Computed values

tetragonal Mg-Pd-Cu compound Mg6PdCu (I4/mmm) by r2SCAN -> ħω_p 6.91 eV, root mean square (RMS) electron velocity on the Fermi surface 11.0 ×10⁵ m/s, product of resistivity and mean free path 11.8 ×10⁻¹⁶ Ω m², minimum plasma frequency 6.41 eV, max. plasma freq. 7.14 eV, figure of merit ρλ along the optimal transport axis 11.0 ×10⁻¹⁶ Ω m²
cubic Sc-Sn compound Sc3Sn (Pm-3m) by r2SCAN -> ħω_p 3.08 eV, root mean square (RMS) electron velocity on the Fermi surface 3.68 ×10⁵ m/s, product of resistivity and mean free path 20.4 ×10⁻¹⁶ Ω m², spin polarisation of the current 20 %
trigonal Sc-Zn-Ga compound Sc3ZnGa2 (P-3m1) by r2SCAN -> ħω_p 3.06 eV, root mean square (RMS) electron velocity on the Fermi surface 3.55 ×10⁵ m/s, product of resistivity and mean free path 21.5 ×10⁻¹⁶ Ω m², minimum plasma frequency 2.95 eV, max. plasma freq. 3.26 eV, figure of merit ρλ along the optimal transport axis 20.1 ×10⁻¹⁶ Ω m²
hexagonal Pr-Pd-In compound PrPdIn (P-62m) by r2SCAN -> ħω_p 3.47 eV, root mean square (RMS) electron velocity on the Fermi surface 3.32 ×10⁵ m/s, product of resistivity and mean free path 16.9 ×10⁻¹⁶ Ω m², minimum plasma frequency 2.98 eV, max. plasma freq. 4.28 eV, figure of merit ρλ along the optimal transport axis 10.7 ×10⁻¹⁶ Ω m²
YRh4Ga2Al (R-3m) by r2SCAN -> ħω_p 4.00 eV, root mean square (RMS) electron velocity on the Fermi surface 6.11 ×10⁵ m/s, product of resistivity and mean free path 20.9 ×10⁻¹⁶ Ω m², minimum plasma frequency 2.63 eV, max. plasma freq. 4.53 eV, figure of merit ρλ along the optimal transport axis 16.5 ×10⁻¹⁶ Ω m²
tetragonal ordered LaSe0.5S0.5 (P4/mmm) by r2SCAN+rVV10 -> ħω_p 5.58 eV, root mean square (RMS) electron velocity on the Fermi surface 7.13 ×10⁵ m/s, product of resistivity and mean free path 12.1 ×10⁻¹⁶ Ω m², minimum plasma frequency 5.52 eV, max. plasma freq. 5.68 eV, figure of merit ρλ along the optimal transport axis 11.9 ×10⁻¹⁶ Ω m²
hexagonal vanadium nickel arsenide (VNiAs) (P-62m) by r2SCAN -> ħω_p 1.69 eV, root mean square (RMS) electron velocity on the Fermi surface 1.31 ×10⁵ m/s, product of resistivity and mean free path 24.5 ×10⁻¹⁶ Ω m², minimum plasma frequency 1.08 eV, max. plasma freq. 2.50 eV, figure of merit ρλ along the optimal transport axis 11.5 ×10⁻¹⁶ Ω m²
trigonal potassium iron osmium oxide (K3FeOs2O9) (P-3m1) by r2SCAN+U -> ħω_p 2.47 eV, root mean square (RMS) electron velocity on the Fermi surface 2.90 ×10⁵ m/s, product of resistivity and mean free path 24.5 ×10⁻¹⁶ Ω m², minimum plasma frequency 0.66 eV, max. plasma freq. 2.99 eV, figure of merit ρλ along the optimal transport axis 16.7 ×10⁻¹⁶ Ω m²